Simulation summary

monoclinic La5SbP4 (space group C2/m)
functional: r²SCAN+rVV10
calculated E_gap: 0.00 eV

tetragonal IrTi3O (space group I4/mcm)
functional: r2SCAN meta-GGA
titanium 3d occupation number per atom: 2.8
occupied Ti 3d band centre relative to EF: -2.33 eV
iridium 5d occupation number per atom: 8.0
occupied Ir 5d band centre relative to EF: -3.35 eV
oxygen 2p occupation number per atom: 4.9
occupied O 2p band centre relative to EF: -8.08 eV

Pd5AgAs2 (space group Immm)
functional: r2SCAN meta-GGA
ħω_p: 4.10 eV
rms Fermi velocity ⟨v_F²⟩^(1/2): 4.99 ×10⁵ m/s
resistivity–mean free path product (ρλ): 15.6 ×10⁻¹⁶ Ω m²
minimum plasma frequency: 3.61 eV
maximum plasma frequency: 4.57 eV
product of resistivity and electron mean free path along the most favourable axis: 12.8 ×10⁻¹⁶ Ω m²

tetragonal ZnBa5 (space group P4/mmm)
functional: r2SCAN meta-GGA
barium 5p occupation number per atom: 6.0
occupied Ba 5p band centre relative to EF: -14.69 eV
zinc 3d occupation number per atom: 10
occupied Zn 3d band centre relative to EF: -7.12 eV

rhombohedral Sn4Am3BiO14 (space group R-3m)
functional: r2SCAN meta-GGA
Am-projected spin moment magnitude from a calculation with spin-orbit coupling: 5.21 μB
total ms (with SOC): 17.50 μB per formula unit

NiAs-type cobalt arsenide
functional: r2SCAN meta-GGA
ε2^inter(3 eV): 7.7
ε2^inter(5 eV): 16

monoclinic Ti3Te4 (space group C2/m)
functional: r2SCAN meta-GGA
density ρ: 6.19 g/cm^3

orthorhombic Bi5Au3Ba2 (space group Ibam)
functional: r²SCAN+rVV10
g(EF): 0.47 per eV per atom

orthorhombic Tm2SrO4 (space group Pnma)
functional: r²SCAN shifted to the HSE06 gap
RI (long-wavelength limit): 1.90
high-frequency dielectric constant ε∞: 3.60
refractive index at a wavelength of 589 nm: 1.93
long-wavelength refractive-index anisotropy: 0.033
optical anisotropy Δn (589 nm): 0.035
Abbe number: 48

rhombohedral Ta3RuRb2O12 (space group R-3m), Ru-99 Mossbauer data
functional: r2SCAN meta-GGA
Ru isomer shift δ (vs. Ru metal): 0.52 mm/s
Ru quadrupole interaction eQV_zz: -1.32 mm/s
zz component of the Ru electric-field-gradient tensor in its principal axis system: -17.0 ×10²¹ V/m²
(Vxx − Vyy)/Vzz at the Ru site: 0.00

monoclinic BiBr2Cl (space group C2/m)
functional: r²SCAN+rVV10
effective hole mass along a direction tilted 19° from the c axis: 0.91 m₀
m* of holes at 19° from the normal to (100): 1.6 m₀
hole mass along the b-axis: 2.8 m₀

monoclinic LiICl6 (space group C2/m)
functional: r²SCAN+rVV10
mean atoms-in-molecules (AIM) basin volume for Li: 3.7 Å3
mean atoms-in-molecules (AIM) basin volume for I: 16.9 Å3
mean atoms-in-molecules (AIM) basin volume for Cl: 30.3 Å3